{"compound": "CTa", "space_group": "#225", "system": "solute Ti atoms, element-rich limits at μi = μi(pure element) or where a vacancy formation energy reaches zero, other compounds neglected", "method": "PBEsol on r²SCAN geometries", "remark": "not checked against measurements", "Ta-rich equilibrium activation enthalpy of interstitial diffusion, with its most stable site as the zero of energy [eV]": 11.48, "C-rich equilibrium activation enthalpy of interstitial diffusion, with its most stable site as the zero of energy [eV]": 11.91}
{"compound": "NiSi", "space_group": "#62", "system": "solute Zn atoms, element-rich limits at μi = μi(pure element) or where a vacancy formation energy reaches zero, other compounds neglected", "method": "optB86b-vdW on r²SCAN geometries", "remark": "not checked against measurements", "Ni-rich equilibrium activation enthalpy of interstitial diffusion, with its most stable site as the zero of energy [eV]": 4.16, "Si-rich equilibrium activation enthalpy of interstitial diffusion, with its most stable site as the zero of energy [eV]": 3.18}
{"compound": "NZr", "space_group": "#225", "system": "solute Zn atoms, element-rich limits at μi = μi(pure element) or where a vacancy formation energy reaches zero, other compounds neglected", "method": "DFT (r2SCAN)", "remark": "not checked against measurements", "Zr-rich equilibrium activation enthalpy of interstitial diffusion, with its most stable site as the zero of energy [eV]": 6.82, "N-rich equilibrium activation enthalpy of interstitial diffusion, with its most stable site as the zero of energy [eV]": 8.90}
{"compound": "B2Ti", "space_group": "#191", "system": "solute Cu atoms, element-rich limits at μi = μi(pure element) or where a vacancy formation energy reaches zero, other compounds neglected", "method": "PBEsol on r²SCAN geometries", "remark": "not checked against measurements; may not be converged with the cell's size; this route is in doubt", "Ti-rich equilibrium activation enthalpy of interstitial diffusion, with its most stable site as the zero of energy [eV]": 7.04, "B-rich equilibrium activation enthalpy of interstitial diffusion, with its most stable site as the zero of energy [eV]": 7.16}